DFT results

formula, symmetry, method, shear modulus G [GPa], Young modulus [GPa]
Sc7W3O20, P21212, r2SCAN+U, 74, 196
monoclinic lanthanum borate, C2/c, r²SCAN, 75, 193